First-principles data

- La$_{6}$Ag$_{3}$N$_{2}$ (space group I4/mmm): DFT (r2SCAN) interband ε2 (3 eV) 7.3, interband ε2 (5 eV) 5.5
- Y$_{4}$Mg$_{3}$Ag (space group P4/mmm): DFT (r2SCAN) interband ε2 (3 eV) 9.9, interband ε2 (5 eV) 5.3
- Y$_{3}$Pt$_{5}$Si (space group Imma): DFT (r2SCAN) interband ε2 (0.5 eV) 81, interband ε2 (0.75 eV) 50, interband ε2 (1 eV) 35, interband ε2 (1.25 eV) 27, interband ε2 (1.5 eV) 22, interband ε2 (2 eV) 16
- YCu6Al6 (space group Immm): DFT (r2SCAN) interband ε2 (3 eV) 18, interband ε2 (5 eV) 7.4
- PrZn$_{5}$ (space group P6/mmm): DFT (r2SCAN) interband ε2 (3 eV) 21, interband ε2 (5 eV) 6.8
- La$_{2}$RuCuN (space group P4/mmm): DFT (r2SCAN) interband ε2 (0.5 eV) 52, interband ε2 (0.75 eV) 26, interband ε2 (1 eV) 21, interband ε2 (1.25 eV) 24, interband ε2 (1.5 eV) 22, interband ε2 (2 eV) 18
- ZrCu$_{3}$Zn (space group P2$_{1}$/m): DFT (r2SCAN) interband ε2 (0.5 eV) 95, interband ε2 (0.75 eV) 58, interband ε2 (1 eV) 40, interband ε2 (1.25 eV) 37, interband ε2 (1.5 eV) 27, interband ε2 (2 eV) 18
- BaRhSi$_{3}$ (space group I4mm): DFT (r2SCAN) interband ε2 (3 eV) 12, interband ε2 (5 eV) 8.3
- Ca2MgZn4Ga3 (space group P-4m2): DFT (r2SCAN) interband ε2 (3 eV) 14, interband ε2 (5 eV) 4.9
- Sr2ZrPt7Ge3 (space group I-4m2): DFT (r2SCAN) interband ε2 (3 eV) 13, interband ε2 (5 eV) 7.7
- In$_{3}$GaBi$_{2}$ (space group Pmc2$_{1}$): r2SCAN+rVV10 interband ε2 (3 eV) 14, interband ε2 (5 eV) 3.1
- USb (uranium monoantimonide) (space group R$\bar{3}$m): r2SCAN+rVV10 interband ε2 (3 eV) 12, interband ε2 (5 eV) 9.8
- V$_{5}$GaC$_{2}$ (space group Immm): DFT (r2SCAN) interband ε2 (3 eV) 15, interband ε2 (5 eV) 11
- Sc6Co7Al16 (space group Fm-3m): DFT (r2SCAN) interband ε2 (0.5 eV) 50, interband ε2 (0.75 eV) 69, interband ε2 (1 eV) 34, interband ε2 (1.25 eV) 29, interband ε2 (1.5 eV) 18, interband ε2 (2 eV) 17
- Hf$_{3}$GeCN (space group P$\bar{3}$m1): DFT (r2SCAN) interband ε2 (3 eV) 11, interband ε2 (5 eV) 6.8
- Ba$_{2}$MgGa$_{2}$ (space group C2/m): DFT (r2SCAN) interband ε2 (0.5 eV) 38, interband ε2 (0.75 eV) 28, interband ε2 (1 eV) 26, interband ε2 (1.25 eV) 21, interband ε2 (1.5 eV) 17, interband ε2 (2 eV) 17
- Tb$_{2}$Ni$_{2}$Sn (space group Immm): DFT (r2SCAN) interband ε2 (0.5 eV) 43, interband ε2 (0.75 eV) 34, interband ε2 (1 eV) 32, interband ε2 (1.25 eV) 28, interband ε2 (1.5 eV) 25, interband ε2 (2 eV) 19
- Ni$_{4}$Rh$_{4}$Ga (space group I4/mmm): DFT (r2SCAN) interband ε2 (0.5 eV) 170, interband ε2 (0.75 eV) 100, interband ε2 (1 eV) 66, interband ε2 (1.25 eV) 47, interband ε2 (1.5 eV) 36, interband ε2 (2 eV) 22
- Hf$_{4}$SnC$_{2}$P (space group P$\bar{6}$m2): DFT (r2SCAN) interband ε2 (3 eV) 11, interband ε2 (5 eV) 11
- BaMgSn$_{6}$ (space group P4/mmm): DFT (r2SCAN) interband ε2 (0.5 eV) 45, interband ε2 (0.75 eV) 28, interband ε2 (1 eV) 22, interband ε2 (1.25 eV) 20, interband ε2 (1.5 eV) 25, interband ε2 (2 eV) 20
- MgPdSi (space group P21/c): DFT (r2SCAN) interband ε2 (3 eV) 14, interband ε2 (5 eV) 6.4
- ScNiRhAl (space group F$\bar{4}$3m): DFT (r2SCAN) interband ε2 (3 eV) 11, interband ε2 (5 eV) 12
- Ba3Ag2In (space group Cmmm): DFT (r2SCAN) interband ε2 (3 eV) 7.8, interband ε2 (5 eV) 4.3
- ScHfAu (space group C2/m): DFT (r2SCAN) interband ε2 (0.5 eV) 80, interband ε2 (0.75 eV) 46, interband ε2 (1 eV) 32, interband ε2 (1.25 eV) 26, interband ε2 (1.5 eV) 21, interband ε2 (2 eV) 18
- YTi2Pt2 (space group I4/mmm): DFT (r2SCAN) interband ε2 (3 eV) 9.0, interband ε2 (5 eV) 11
- Zr$_{5}$P$_{2}$Se$_{4}$ (space group R$\bar{3}$m): r2SCAN+rVV10 interband ε2 (0.5 eV) 43, interband ε2 (0.75 eV) 29, interband ε2 (1 eV) 22, interband ε2 (1.25 eV) 26, interband ε2 (1.5 eV) 28, interband ε2 (2 eV) 20
- Mn$_{2}$Pd$_{8}$S (space group P4/mmm): DFT (r2SCAN) interband ε2 (3 eV) 12, interband ε2 (5 eV) 5.6
- YPd$_{8}$Pt$_{4}$ (space group I4/mmm): DFT (r2SCAN) interband ε2 (3 eV) 14, interband ε2 (5 eV) 4.9
- TiCrRhAl (space group F$\bar{4}$3m): DFT (r2SCAN) interband ε2 (3 eV) 19, interband ε2 (5 eV) 9.0
- Hf$_{4}$NiN$_{2}$ (space group Cmcm): DFT (r2SCAN) interband ε2 (0.5 eV) 47, interband ε2 (0.75 eV) 43, interband ε2 (1 eV) 25, interband ε2 (1.25 eV) 18, interband ε2 (1.5 eV) 17, interband ε2 (2 eV) 12
- TaNbMo$_{6}$ (space group P4/mmm): DFT (r2SCAN) interband ε2 (3 eV) 21, interband ε2 (5 eV) 21
- MgPd$_{4}$Ag$_{3}$ (space group I4/mmm): DFT (r2SCAN) interband ε2 (0.5 eV) 75, interband ε2 (0.75 eV) 39, interband ε2 (1 eV) 21, interband ε2 (1.25 eV) 16, interband ε2 (1.5 eV) 15, interband ε2 (2 eV) 16